DFT results

yttrium-doped Hf<sub>0.5</sub>Zr<sub>0.5</sub>O<sub>2</sub> in the polar Pca2_1 phase, Y on 6.25% of cation sites with compensating V_O on 1.56% of O sites ((111) film with ε<sub>xx</sub> = ε<sub>yy</sub> = -1% in the film plane, one Hf<sub>15</sub>Zr<sub>15</sub>Y<sub>2</sub>O<sub>63</sub> SQS supercell, homogeneous reversal via space group Pbcm, O atoms traversing the cation planes) was studied in DFT (PBEsol) (remark: not checked against measurements), where its activation barrier for ferroelectric switching equals 144.2 meV per formula unit, its ΔE between final and initial polarization states, E<sub>final</sub> − E<sub>initial</sub>, with dopants kept on their original sites equals 6.4 meV per formula unit and its P<sub>s</sub> along c (ΔP/2) equals 65.7 μC/cm². Within r2SCAN+rVV10, GaN in the wurtzite structure ((0001) layer biaxially strained by +1%) is found to have a mass density of 6.057 g/cm^3, an effective polar phonon wavenumber perpendicular to c of 542 1/cm and an effective frequency of polar phonons polarised along c of 525 1/cm. Within r2SCAN+rVV10, the reaction (O)2HfCl2* + H2O → (O)2HfCl(OH)* + HCl (co-reactant's ligand exchange; following O-H* + HfCl4 → O-HfCl3* + HCl and then O-H* + O-HfCl3* → (O)2HfCl2* + HCl; the grafted Hf is bonded to two O of the surface) on monoclinic HfO<sub>2</sub>(-111) with hydroxyl coverages of 2.3 OH/nm² (terminal) and 2.3 OH/nm² (bridging) (slab model with a 1.31 nm² lateral cell) (remark: not checked against measurements; the reference surface relaxed to a lower form) is found to have a reactant adsorption energy (negative if bound) of -1.60 eV, an energy of reaction between isolated reactants and isolated products of 0.44 eV, a reaction energy for the lowest-energy site found, between separated reactants and separated products of 0.35 eV, a pre-desorption reaction energy, from separated reactants to adsorbed products of 0.33 eV and an E<sub>des</sub> (product) of 0.12 eV. amorphous solid W<sub>80</sub>O<sub>20</sub> (generated by melt quenching) was studied in r2SCAN on PBEsol geometries (remark: a learned potential made the glass), where its N(E<sub>F</sub>) equals 0.55 states/(eV atom). the gas-phase reaction HfH(NMe2)3 → HfH(NMe2)2 + NMe2 was studied in ωB97M(2)//PBE0-D3(BJ) (remark: not checked against measurements), where its ΔH<sub>diss</sub>(298 K) of the bond equals 421.8 kJ/mol. the aqueous cleavage of the Si-O bond of Si(OSiH3)2Cl-OSiH3 (a cluster model of SiO2) by HF (3 further explicit waters, etchant at 1 mol/L, associative path) was studied in LC-ωPBE-D3(BJ)/SMD//B3LYP-D4 (remark: this method missed its lab check; a structure keeps a stray imaginary mode), where its Gibbs free energy of the second intermediate (adduct) relative to the separated reactants at 25 °C equals 45.7 kJ/mol. Within r2SCAN meta-GGA, substitutional Co on the Si site at the Si-terminated CoSi<sub>2</sub>(111)/β-Si<sub>3</sub>N<sub>4</sub>(0001) coincidence interface (1 antisite/0.49 nm², 4:1 surface-cell match, twist angle 0°, strain in Si<sub>3</sub>N<sub>4</sub> of -1.2% and -1.2%) (remark: this method missed its lab check; an idealized interface, with no sites tried inside the Si3N4; the fracture surfaces are metastable) is found to have a change in work of separation per antisite atom from the Rice–Wang model, antisite on the CoSi<sub>2</sub> fracture surface, negative for embrittlement of -0.83 eV and a change in the work of separation per unit area, antisite atom on the CoSi<sub>2</sub> fracture surface of -0.27 J m-2. Within r2SCAN+rVV10, Ruddlesden-Popper Sr3Ti2O7 ((001) film at +1% biaxial strain, space group I4/mmm, the ideal Ruddlesden-Popper cell's axes a ≤ b) (remark: this method missed its lab check; functionals disagree on whether it's polar; r2SCAN+rVV10 missed a lab check of how strain shifts anatase's soft mode) is found to have an a-axis soft-mode frequency of 42 1/cm, a soft-mode frequency along the b axis of 42 1/cm, a soft TO mode frequency for E ∥ c of 199 1/cm, a soft-mode fraction of the ionic dielectric constant along a of 0.53, a Δε<sub>soft</sub>/ε<sub>ion</sub> along b of 0.53 and a soft-mode fraction of the ionic dielectric constant along c of 0.29. Within binary-encounter-Bethe (BEB) theory on Hartree-Fock orbitals with an ωB97M-V threshold, gaseous Ir(PF3)4 (name: tetrakis(trifluorophosphine)iridium) (remark: not checked against measurements; Hartree-Fock's electronic state may differ from DFT's) is found to have a maximum total electron ionization cross section σ<sub>max</sub> of 23.8 Å² and an electron energy at the ionization cross section maximum of 110 eV. the gas-phase dissociative ionization e⁻ + HfCl3(NEtMe) → HfCl3 + NEtMe⁺ (rearranged) + 2 e⁻ was studied in B2GP-PLYP-D3(BJ)//ωB97X-D3(BJ) (remark: not checked against measurements), where its minimum energy thermochemically required for the reaction at 0 K equals 9.53 eV. Within r2SCAN meta-GGA, the 13 non-hydroxyl O atoms (those within 4 Å of the defect) at interstitial H (charge -1; as a hydroxyl; nearest metals Zn at 2.3 Å, Ga at 2.4 Å, In at 2.6 Å, In at 2.6 Å and In at 2.9 Å) in amorphous 10:1:1 indium-gallium-zinc oxide (remark: not checked against measurements; a learned potential made the glass; it may ionize in a larger cell; metals trap two of the electrons, and in HSE06 such forms are almost never as stable as charge +1; includes a lasting rearrangement of the glass; without the cell's charged background, about 0.2 eV higher per unit of positive charge) is found to have an initial-state contribution to the mean oxygen 1s binding-energy shift from the same atoms in the absence of the defect of 0.15 eV. Within transition-state theory on optB88-vdW//r2SCAN+rVV10, the reaction aniline → NHPh* + H* (by N-H scission) on bare molybdenum(110) (1.12 nm² supercell, gas pressure 10 Pa) (remark: r2SCAN+rVV10 missed its lab check on sticking probabilities) is found to have an Arrhenius activation energy for reaction from the adsorbed state (250 °C) of 0.75 eV, a log10 of the rate constant from the adsorbed state in s⁻¹ at 250 °C of 6.2, a common logarithm of the rate coefficient for the reverse process (per second) at 250 °C of 2.6 and a base-10 logarithm of the reactive sticking coefficient, 250 °C of 0.0.